First-principles data

Calculations on an m-Hf0.5Zr0.5O2 (001) slab in vacuum (P21/c, 6 cation layers) (cations ordered in alternating Hf and Zr planes, 2 HF per surface, in-plane cell area 27 Å²) with HSE06 on r2SCAN+rVV10 geometries (remark: this method missed its lab check; sensitive to the arrangement of H; the k-mesh can miss a band edge) yield an E_vac − E_VBM(bulk) on the side with the higher vacuum level of 8.80 eV and an E_vac − E_VBM(bulk) on the side with the lower vacuum level of 7.50 eV.
With HSE06 on r2SCAN+rVV10 geometries, we obtain for a free-standing (011) slab of polar orthorhombic (Pca21) HfO2 with 8 cation layers (polar axis along c, under -3% biaxial strain, clean surfaces) (remark: not checked against measurements; it may have no barrier to the lower form; only metastable; the k-mesh can miss a band edge) an ionization potential (IP) on the positive-polarization side of 5.49 eV, an ionization energy of the negative polar surface of 7.16 eV, an electron affinity χ of the positively poled surface of 2.63 eV, an EA (negative polar face) of 4.30 eV and a calculated VBM–CBM gap (counting any surface states) of 2.86 eV.
With HSE06 on r2SCAN+rVV10 geometries, we obtain for a free-standing (010) slab of polar orthorhombic (Pca21) ZrO2 with 6 cation layers (polar c axis, 1 O adsorbed as peroxide per 27 Å² cell on each surface) (remark: not checked against measurements; the k-mesh can miss a band edge) an ionization energy averaged over both surfaces of 8.04 eV, an electron affinity referenced to the mean vacuum level of the two surfaces of 3.04 eV and a calculated VBM–CBM gap (counting any surface states) of 5.00 eV.